Task: estimate the PBEsol result for a neutral Si-on-Ge antisite (site 1 of 3) in Ge3Si [P21/m] (under +2% of biaxial strain in the (001) plane ({10-10} on the underlying hexagonal axes), 32-atom cell).
Answer: mean radial shift ⟨Δr⟩ of the defect's first neighbours (negative if inward) -0.041 Å and maximum host-atom displacement Δr_max 0.045 Å

Q: What does r2SCAN+D3(BJ) give for a neutral Br vacancy in AcBr2I [Cmcm] (24-atom cell)?
A: The mean radial shift ⟨Δr⟩ of the defect's first neighbours (negative if inward) is -0.050 Å and the maximum host-atom displacement Δr_max is 0.111 Å.

Q: What does PBEsol give for a neutral vacancy on the O sublattice (V_O) in β-CeZnPO (32-atom supercell)?
A: The mean radial shift ⟨Δr⟩ of the defect's first neighbours (negative if inward) is 0.101 Å and the maximum host-atom displacement Δr_max is 0.110 Å.

Q: What does r²SCAN give for a neutral vacancy on the O sublattice (V_O) in TlIO₄ [I4₁/a, no. 88] (24-atom supercell)?
A: The mean radial shift ⟨Δr⟩ of the defect's first neighbours (negative if inward) is -0.076 Å and the maximum host-atom displacement Δr_max is 0.262 Å.

Task: estimate the r²SCAN result for a neutral vacancy on the As sublattice (V_As) (site 3 of 4) in Ga₄Al₃P₃As₄ [R3m, no. 160] (42-atom supercell).
Answer: mean radial shift ⟨Δr⟩ of the defect's first neighbours (negative if inward) -0.241 Å and maximum host-atom displacement Δr_max 0.320 Å

Task: estimate the PBEsol result for a neutral vacancy on the Eu sublattice (V_Eu) (site 1 of 2) in Eu₂SiS₄ [P2₁/m, no. 11] (28-atom supercell).
Answer: mean radial shift ⟨Δr⟩ of the defect's first neighbours (negative if inward) 0.076 Å and maximum host-atom displacement Δr_max 0.247 Å

Q: What does r²SCAN give for neutral antisite Mg on the La sublattice (Mg_La) in double perovskite MgLa₂GeO₆ (30-atom supercell)?
A: The mean radial shift ⟨Δr⟩ of the defect's first neighbours (negative if inward) is -0.329 Å and the maximum host-atom displacement Δr_max is 0.334 Å.

Task: estimate the r²SCAN result for a neutral In-on-Cu antisite in CuInTe2 [R3m] (28-atom cell).
Answer: mean radial shift ⟨Δr⟩ of the defect's first neighbours (negative if inward) 0.220 Å and maximum host-atom displacement Δr_max 0.227 Å

Task: estimate the r²SCAN result for a neutral vacancy on the Ti sublattice (V_Ti) (next to 6 Al and 6 Ti) in Ti₂CuAl₃ [P3m1, no. 156] (24-atom supercell).
Answer: mean radial shift ⟨Δr⟩ of the defect's first neighbours (negative if inward) -0.031 Å and maximum host-atom displacement Δr_max 0.505 Å

Task: estimate the r²SCAN result for neutral antisite Au on the Pt sublattice (Au_Pt) (site 2 of 2) in Pt₄AuZn₁₀ [C2/m, no. 12] (45-atom supercell).
Answer: mean radial shift ⟨Δr⟩ of the defect's first neighbours (negative if inward) 0.072 Å and maximum host-atom displacement Δr_max 0.091 Å

Task: estimate the PBEsol result for a neutral vacancy on the Au sublattice (V_Au) in BaAu₃Si [R3, no. 146] (35-atom supercell).
Answer: mean radial shift ⟨Δr⟩ of the defect's first neighbours (negative if inward) 0.148 Å and maximum host-atom displacement Δr_max 0.583 Å

Task: estimate the r2SCAN+D3(BJ) result for a neutral vacancy on the Se sublattice (V_Se) (site 7 of 8) in NbW₂MoSe₈ [Cm, no. 8] (24-atom supercell).
Answer: mean radial shift ⟨Δr⟩ of the defect's first neighbours (negative if inward) -0.121 Å and maximum host-atom displacement Δr_max 0.158 Å

Task: estimate the r²SCAN result for a neutral vacancy on the Sc sublattice (V_Sc) in Sc₆Sn₂O [Fm3̄m, no. 225] (36-atom supercell).
Answer: mean radial shift ⟨Δr⟩ of the defect's first neighbours (negative if inward) 0.122 Å and maximum host-atom displacement Δr_max 0.129 Å

Task: estimate the r²SCAN result for a neutral Si vacancy (site 2 of 3) in Si [C2/m] (54-atom cell).
Answer: mean radial shift ⟨Δr⟩ of the defect's first neighbours (negative if inward) -0.110 Å and maximum host-atom displacement Δr_max 0.356 Å

Task: estimate the r²SCAN result for neutral antisite Ga on the Mg sublattice (Ga_Mg) in Mg₂Ga₅ [I4/mmm, no. 139] (28-atom supercell).
Answer: mean radial shift ⟨Δr⟩ of the defect's first neighbours (negative if inward) -0.016 Å and maximum host-atom displacement Δr_max 0.056 Å

Task: estimate the PBEsol result for a neutral vacancy on the Y sublattice (V_Y) in LaY₂Fe₉ [R3̄m, no. 166] (36-atom supercell).
Answer: mean radial shift ⟨Δr⟩ of the defect's first neighbours (negative if inward) -0.024 Å and maximum host-atom displacement Δr_max 0.359 Å

Q: What does r²SCAN give for a neutral vacancy on the Nb sublattice (V_Nb) (site 3 of 3) in ZrNb₅N₆ [P6̄m2, no. 187] (48-atom supercell)?
A: The mean radial shift ⟨Δr⟩ of the defect's first neighbours (negative if inward) is 0.052 Å and the maximum host-atom displacement Δr_max is 0.084 Å.

Q: What does r²SCAN give for a neutral Nb vacancy (9-fold site) in Nb4Ru5Ir [P-1] (30-atom cell)?
A: The mean radial shift ⟨Δr⟩ of the defect's first neighbours (negative if inward) is -0.038 Å and the maximum host-atom displacement Δr_max is 0.191 Å.

Q: What does HSE06 give for a neutral Al-on-In antisite (site 1 of 2) in In2Ga2Al3N7 [Cm] (28-atom cell)?
A: The mean radial shift ⟨Δr⟩ of the defect's first neighbours (negative if inward) is -0.201 Å and the maximum host-atom displacement Δr_max is 0.211 Å.

Q: What does r²SCAN give for neutral antisite Ti on the Nb sublattice (Ti_Nb) (next to 2 Cu, 8 Nb and 4 Ti) in TiNb₂Cu [P4mm, no. 99] (32-atom supercell)?
A: The mean radial shift ⟨Δr⟩ of the defect's first neighbours (negative if inward) is -0.002 Å and the maximum host-atom displacement Δr_max is 0.043 Å.

Q: What does r²SCAN give for a neutral Ga-on-Al antisite (next to 4 N) in Ga4Al2N5P [Cm] (36-atom cell)?
A: The mean radial shift ⟨Δr⟩ of the defect's first neighbours (negative if inward) is 0.049 Å and the maximum host-atom displacement Δr_max is 0.053 Å.

Q: What does r²SCAN give for a neutral V-on-Mo antisite (site 1 of 3) in TaVMo6 [P4/mmm] (32-atom cell)?
A: The mean radial shift ⟨Δr⟩ of the defect's first neighbours (negative if inward) is -0.010 Å and the maximum host-atom displacement Δr_max is 0.016 Å.

Q: What does r²SCAN give for a neutral Pd vacancy in Ca4PdAu2Ag [R-3m] (32-atom cell)?
A: The mean radial shift ⟨Δr⟩ of the defect's first neighbours (negative if inward) is 0.044 Å and the maximum host-atom displacement Δr_max is 0.049 Å.

Task: estimate the r²SCAN result for a neutral Ru vacancy (next to 3 Al, 3 Ni, 3 Ru and 5 Ti) in Ti2Ru2NiAl [P3m1] (36-atom cell).
Answer: mean radial shift ⟨Δr⟩ of the defect's first neighbours (negative if inward) -0.021 Å and maximum host-atom displacement Δr_max 0.141 Å

Task: estimate the r²SCAN result for a neutral Mg-on-Al antisite (12-fold site) in SrMg7Al5 [Cm] (26-atom cell).
Answer: mean radial shift ⟨Δr⟩ of the defect's first neighbours (negative if inward) 0.038 Å and maximum host-atom displacement Δr_max 0.064 Å

Task: estimate the PBEsol result for a neutral vacancy on the O sublattice (V_O) in PuO [R3̄m, no. 166] (28-atom supercell).
Answer: mean radial shift ⟨Δr⟩ of the defect's first neighbours (negative if inward) 0.026 Å and maximum host-atom displacement Δr_max 0.026 Å

Task: estimate the r²SCAN result for a neutral vacancy on the Sn sublattice (V_Sn) in NiSn₂ [Fm3̄m, no. 225] (24-atom supercell).
Answer: mean radial shift ⟨Δr⟩ of the defect's first neighbours (negative if inward) 0.093 Å and maximum host-atom displacement Δr_max 0.158 Å

Q: What does r²SCAN give for a neutral vacancy on the W sublattice (V_W) in Ta₂WN₃ [P6̄m2, no. 187] (24-atom supercell)?
A: The mean radial shift ⟨Δr⟩ of the defect's first neighbours (negative if inward) is 0.052 Å and the maximum host-atom displacement Δr_max is 0.102 Å.

Q: What does r²SCAN give for a neutral vacancy on the Si sublattice (V_Si) in LaCu₂GeSi [I4mm, no. 107] (25-atom supercell)?
A: The mean radial shift ⟨Δr⟩ of the defect's first neighbours (negative if inward) is 0.168 Å and the maximum host-atom displacement Δr_max is 0.238 Å.

Q: What does r²SCAN give for a neutral vacancy on the P sublattice (V_P) in SrCaPI [R3m, no. 160] (28-atom supercell)?
A: The mean radial shift ⟨Δr⟩ of the defect's first neighbours (negative if inward) is 0.087 Å and the maximum host-atom displacement Δr_max is 0.131 Å.

Q: What does r²SCAN give for a neutral Nb-on-Mo antisite in NbMoO4 [I-4m2] (30-atom cell)?
A: The mean radial shift ⟨Δr⟩ of the defect's first neighbours (negative if inward) is -0.047 Å and the maximum host-atom displacement Δr_max is 0.128 Å.

Q: What does r²SCAN give for a neutral Te-on-Sn antisite in MgCu2SnTe4 [P-42m] (32-atom cell)?
A: The mean radial shift ⟨Δr⟩ of the defect's first neighbours (negative if inward) is 0.151 Å and the maximum host-atom displacement Δr_max is 0.157 Å.